r²SCAN on r²SCAN+rVV10 geometries run on Ru(0001)-(2×2) with 0.25 ML of O in hcp sites, N atom (bonded to 2 C, and to Ru of the surface) of intact adsorbed imidazole, at a coverage of 0.99/nm² finished: Bader atomic charge q(N) in the electronic ground state = -1.28 e, final-state Bader charge of N, including the core-hole charge = -1.18 e, adsorbate Bader electron gain in the core-hole state (overstates charge transfer) = 0.55
rev-vdW-DF2 run on Si-terminated NiSi2(111) with one Ni atom 3.8 Å below the surface replaced by Ga (remark: this method missed its lab check on pure metals) finished: formation energy of substitutional Ga on the Ni site relative to GaH3(g) − 3/2 H2(g) and ferromagnetic Ni(s) = 1.75 eV
DD-RSH-CAM run on Si2ON2 (Cmc21), Pd on Si's site (remark: less sure for a partly filled d or f shell; the carriers may be the host's own; a charge may not be stable; the host's gap may be too wide) finished: E(+1/+2) - E_VBM = 0.79 eV, E_CBM - E(+1/+2) = 7.32 eV
PBE0-D3(BJ)/SMD//B3LYP-D4 run on aqueous oxidation of the Si-Si bond of SiHF-Si on an edge of a ten-atom cage cut from silicon and capped with H, as on a (100) face (a cluster model of silicon) by peracetic acid, 1 M etchant, +3 explicit H2O, multi-step oxidation (remark: this method missed its lab check; the change with temperature is unreliable; a structure keeps a stray imaginary mode) finished: log10 of the Eyring rate constant per bond (s⁻¹) at 80 °C and 1 M etchant = 2.3
r²SCAN+rVV10 run on fluorinated α-Al2O3(0001), with 15.3 F per nm², ligand transfer F* + CCl4 → Cl* + CFCl3, which hands Cl to a top Al atom (originally bonded to 3 O and 3 F), 1.37 nm² cell (remark: not checked against measurements; a surface atom is also pulled from its site; the product has a lower form) finished: ΔE (separated reactants → separated products) = 2.60 eV, product desorption energy = 0.36 eV
r²SCAN+rVV10 run on isolated slab of 6 cation layers cut parallel to the (001) plane of β-Ga2O3 (space group C2/m), indexed on a 12.2 × 3.0 × 5.8 Å cell, 2×1 cell, with 2 × (O replaced by 2 F) on each face per 37 Å² cell (remark: not checked against measurements) finished: avg. bond length (cation layer no. 1 from the surface, top/bottom avg.) = 1.907 Å, avg. bond length (cation layer no. 2 from the surface, top/bottom avg.) = 1.931 Å, avg. bond length (cation layer no. 3 from the surface, top/bottom avg.) = 1.930 Å
DFT-LDA run on a 5-layer stack of GaSe in AbbA BccB CaaC AbbA BccB stacking, sites lettered from the bottom, anions in capitals (remark: not checked against measurements) finished: theoretical Eg = 1.1 eV
r²SCAN+rVV10 run on 7 at.% F-doped silica glass (SiOF) modeled as Si36F8O68, reaction Si-O + HF → Si-F + H-O of one molecule with one Si-O bond, attack on Si bonded to 4 O, cleaving one typical 1.63 Å bond to O that bridges 2 Si at 130° (remark: barely checked against measurements; the glass is a bond-switching model; probably about 0.2 eV too low, to judge by coupled cluster on molecules) finished: barrier height ΔE‡ relative to the infinitely separated molecule and glass = 0.95 eV, reaction barrier measured from the molecule's most stable state beside the bond = 0.95 eV
r²SCAN run on InP (F-43m), [111] tensile test at a constant confining pressure of 8 GPa, other stresses relaxed, stress and strain measured from the hydrostatically compressed state finished: lateral strain normal to both the tensile axis and [1-10] at 15% elongation = -3.6 %, lateral strain normal to both the tensile axis and [1-10] at 17.5% elongation = -3.9 %, lateral strain normal to both the tensile axis and [1-10] at 20% elongation = -4.3 %, lateral strain normal to both the tensile axis and [1-10] at 22.5% elongation = -4.6 %, lateral strain normal to both the tensile axis and [1-10] at 23.8% elongation = -4.6 %, lateral strain normal to both the tensile axis and [1-10] at 25% elongation = -4.7 %
RPBE on r²SCAN geometries run on Ir (Fm-3m), Au on Ir's site at the intrinsic stacking fault on (111) (remark: not checked against measurements) finished: segregation energy at the site closest to the fault plane (negative = bound) = -0.144 eV
PBEsol on rescaled r²SCAN geometries run on Rh (Fm-3m), brittle cleavage parallel to the (110) crystallographic plane, cut across the 1.34 Å interlayer gap (remark: not checked against measurements; may be of another magnetic state) finished: work of cleavage into two relaxed (1×1) surfaces = 5.81 J m⁻², unrelaxed cleavage energy (total for both faces) = 6.05 J m⁻², peak cohesive stress in unrelaxed cleavage, approximated by the stress at r2SCAN's peak-stress opening = 36.8 GPa
r²SCAN+rVV10 run on O-deficient orthorhombic Pca2_1 ZrO2 with uncompensated vacancies on 1.56% of the O sites, single-domain (111)-oriented film, +2% biaxial strain, Zr32O63 supercell, axis 1 along the long axis, axis 3 along the polarization referenced to fluorite (remark: not checked against measurements) finished: stiffness coefficient C11 = 306 GPa, stiffness coefficient C22 = 363 GPa, stiffness coefficient C33 = 353 GPa, stiffness coefficient C23 = 110 GPa, stiffness coefficient C13 = 81 GPa, stiffness coefficient C12 = 109 GPa
HSE run on N on O's site in amorphous In-Ga-Zn oxide (In:Ga:Zn = 2:1:1), at an O site originally bonded to Zn at 1.91 Å, Zn at 1.95 Å, In at 2.18 Å, In at 2.28 Å (remark: a learned potential made the glass; not checked against measurements, and a related check on crystals missed; one site in one model) finished: energy of the oxygen vacancy filling reaction with half a molecule of N2 (defect charge 0 unfilled and -1 filled, Fermi level at the conduction band minimum, negative if favoured) = 0.21 eV, energy of the oxygen vacancy filling reaction with half a molecule of N2 (defect charge +2 unfilled and -1 filled, Fermi level at the conduction band minimum, negative if favoured) = 0.43 eV
PBE0-D3(BJ)//ωB97X-D3(BJ) run on reactant complex of the gas-phase reaction Hf(CH3O)(MeCp)2(CH3) + C6H5OH → Hf(OC6H5)(CH3O)(MeCp)2 + CH4, singlet; second reactant: a molecular model of a phenolic hydroxyl; surface modeled: an oxidised carbon mask, or a resist (remark: not checked against measurements) finished: H(298 K) − ΣH(free reactants, 298 K) = -41.0 kJ/mol
ωB97M-V//ωB97X-D3(BJ) run on gas-phase dissociation Mo(O2CH)⁺ → Mo + O2CH⁺ (rearranged) (remark: not checked against measurements) finished: energy of dissociation at 0 K = 4.53 eV
GGA-PBEsol run on dimerized Ge(100)-(2×1) slab with one Ge–OH and one Ge–H bond per dimer (all Ge–OH on the same side of the row), band of the symmetric C-H stretch of CH2 bonded to C and N (2 modes per cell) at the reacting site after the step O-H* + Hf(NEtMe)4 → O-Hf(NEtMe)3* + HNEtMe, cell area 1.3 nm² (remark: not checked against measurements; the product may have lower forms; rough, from few k-points) finished: infrared intensity per cell, sum of the two in-plane polarizations = 92 km/mol